Relaxed structures from a DFT study of the reaction C3H8(g) → CH(CH3)2* + H* (dissociative adsorption) at the two atoms of one dimer (bare Si and bare Si) on otherwise H-covered 3C-SiC(001)-2×1

They can include metastable forms and reference structures, such as a clean host or a free molecule. Learned potentials proposed many of the starting structures, and made any amorphous part.

A slab (C51H38Si64), relaxed in r2SCAN+rVV10 with the first 48 atoms held:
153
Lattice="12.311 0 0 0 12.311 0 0 0 25" pbc="T T F"
H 1.539 1.739 6
H 4.617 1.739 6
H 7.694 1.739 6
H 10.772 1.739 6
H 1.539 4.416 6
H 4.617 4.416 6
H 7.694 4.416 6
H 10.772 4.416 6
H 1.539 7.895 6
H 4.617 7.895 6
H 7.694 7.895 6
H 10.772 7.895 6
H 1.539 10.572 6
H 4.617 10.572 6
H 7.694 10.572 6
H 10.772 10.572 6
Si 1.539 1.21 7.393
Si 4.617 1.21 7.393
Si 7.694 1.21 7.393
Si 10.772 1.21 7.393
Si 1.539 4.946 7.393
Si 4.617 4.946 7.393
Si 7.694 4.946 7.393
Si 10.772 4.946 7.393
Si 1.539 7.365 7.393
Si 4.617 7.365 7.393
Si 7.694 7.365 7.393
Si 10.772 7.365 7.393
Si 1.539 11.101 7.393
Si 4.617 11.101 7.393
Si 7.694 11.101 7.393
Si 10.772 11.101 7.393
C 0 1.539 8.399
C 3.078 1.539 8.399
C 6.156 1.539 8.399
C 9.233 1.539 8.399
C 0 4.617 8.399
C 3.078 4.617 8.399
C 6.156 4.617 8.399
C 9.233 4.617 8.399
C 0 7.694 8.399
C 3.078 7.694 8.399
C 6.156 7.694 8.399
C 9.233 7.694 8.399
C 0 10.772 8.399
C 3.078 10.772 8.399
C 6.156 10.772 8.399
C 9.233 10.772 8.399
Si 3.089 0 9.526
Si 6.142 0 9.527
Si 9.244 0 9.526
Si 12.298 0 9.527
Si 3.091 3.078 9.457
Si 6.144 3.078 9.458
Si 9.246 3.077 9.455
Si 12.301 3.078 9.456
Si 3.091 6.155 9.528
Si 6.137 6.155 9.527
Si 9.242 6.155 9.526
Si 12.3 6.155 9.525
Si 3.091 9.233 9.457
Si 6.143 9.233 9.458
Si 9.246 9.234 9.454
Si 12.302 9.234 9.456
C 1.54 3.078 10.535
C 7.702 3.076 10.533
C 1.541 9.233 10.534
C 7.702 9.235 10.532
C 1.538 0 10.576
C 4.615 0 10.627
C 7.694 -0.001 10.573
C 10.771 0 10.629
C 4.616 3.078 10.588
C 10.772 3.077 10.585
C 1.539 6.156 10.575
C 4.613 6.155 10.631
C 7.69 6.155 10.575
C 10.769 6.155 10.627
C 4.616 9.233 10.588
C 10.772 9.234 10.584
Si 1.539 1.552 11.624
Si 7.692 1.55 11.622
Si 1.543 4.604 11.624
Si 7.651 4.603 11.624
Si 1.543 7.707 11.623
Si 7.651 7.707 11.622
Si 1.539 10.759 11.624
Si 7.692 10.76 11.622
Si 4.616 1.551 11.717
Si 10.771 1.551 11.718
Si 4.618 4.605 11.728
Si 10.781 4.603 11.71
Si 4.618 7.705 11.728
Si 10.781 7.709 11.708
Si 4.616 10.76 11.717
Si 10.771 10.759 11.718
C 0.018 1.546 12.76
C 3.057 1.546 12.761
C 6.174 1.541 12.757
C 9.21 1.545 12.758
C 0.02 4.608 12.753
C 3.054 4.614 12.769
C 6.172 4.602 12.759
C 9.23 4.602 12.774
C 0.02 7.705 12.751
C 3.054 7.698 12.768
C 6.173 7.708 12.758
C 9.228 7.709 12.768
C 0.019 10.766 12.759
C 3.057 10.765 12.761
C 6.175 10.769 12.757
C 9.211 10.763 12.761
Si 8.643 6.156 13.554
Si 0.348 0 13.789
Si 2.73 0 13.79
Si 6.5 -0.001 13.787
Si 8.882 0 13.789
Si 0.348 3.079 13.803
Si 2.729 3.079 13.809
Si 6.481 3.08 13.802
Si 8.863 3.063 13.812
Si 0.333 6.157 13.777
Si 2.725 6.156 13.808
Si 0.347 9.233 13.802
Si 2.729 9.233 13.809
Si 6.481 9.23 13.801
Si 8.863 9.242 13.813
Si 6.316 6.155 13.99
H 11.873 6.162 15.049
H 3.436 -0.001 15.096
H 9.595 0.001 15.092
H 11.949 -0.001 15.094
H 9.592 3.04 15.104
H 3.439 3.074 15.113
H 5.782 3.078 15.112
H 11.932 3.087 15.1
H 3.394 6.155 15.131
H 3.438 9.236 15.113
H 5.778 9.235 15.109
H 9.592 9.237 15.108
H 11.933 9.226 15.099
H 5.793 12.308 15.093
H 9.436 6.555 15.597
H 10.057 5.013 16.241
C 9.607 5.965 16.525
H 7.6 5.219 16.697
H 7.44 7.707 16.732
H 10.351 6.55 17.072
C 8.308 5.807 17.291
C 7.681 7.148 17.64
H 8.505 5.23 18.2
H 6.754 7.023 18.201
H 8.362 7.759 18.239
